{"compound": "gas-phase ion-pair formation e⁻ + SiF(OMe)3 → SiF(OMe)2⁺ + OCH3⁻ + e⁻", "method": "PBE0-D3(BJ)//ωB97X-D3(BJ)", "remark": "not checked against measurements", "thermochemical threshold at 0 K [eV]": 10.64}
{"compound": "amorphous TiO2 with 4.1 OH per nm²", "system": "tricarbonyl(2,3-dimethylbutadiene)ruthenium adsorbed, 1.46 nm² cell", "method": "transition-state theory on HSE06-D3(BJ)//r2SCAN+rVV10", "remark": "not checked against measurements; one patch of a glass that a learned potential made", "activation energy for molecular desorption from the Arrhenius equation at 250 °C [eV]": 1.09, "log10 of the rate constant for non-dissociative desorption in s⁻¹ at 150 °C": 5.2, "log10 of the rate constant for non-dissociative desorption in s⁻¹ at 250 °C": 7.7, "log10 of the rate constant for non-dissociative desorption in s⁻¹ at 350 °C": 9.4, "log10 of the rate constant for non-dissociative desorption in s⁻¹ at 450 °C": 10.6}
{"compound": "strained Ge0.875Sn0.125(001)-(2×1):H, lattice-matched in plane to Ge (−1.9%), with the reaction site excluded from the H coverage", "system": "reaction Cl* + H* → HCl(g) (recombinative desorption) at the two atoms of one dimer (Ge-Cl and Ge-H), periodic surface cell, 2.56 nm²", "method": "transition-state theory on r2SCAN+rVV10", "remark": "this method missed its lab check on barriers; one random arrangement of the alloy; the products lie above the transition state", "log₁₀ of the first-order rate constant for barrier crossing at 300 °C, in s⁻¹": -1.9, "log₁₀ of the first-order rate constant for barrier crossing at 400 °C, in s⁻¹": 0.4, "log₁₀ of the first-order rate constant for barrier crossing at 500 °C, in s⁻¹": 2.1}
{"compound": "cobalt monoaluminide (CoAl)", "space_group": "Pm-3m", "system": "free-standing 1.87 nm thick (111) film, 23-atomic-layer slab, Al termination on both surfaces, 300 K, current ∥ [1-21]", "method": "r2SCAN on rescaled PBEsol geometries", "remark": "not checked against measurements", "width-normalized ballistic conductance at ΔEF = -0.2 eV [G₀/nm]": 11.8, "width-normalized ballistic conductance at ΔEF = -0.1 eV [G₀/nm]": 12.2, "width-normalized ballistic conductance at ΔEF = +0.1 eV [G₀/nm]": 10.2, "width-normalized ballistic conductance at ΔEF = +0.2 eV [G₀/nm]": 9.77}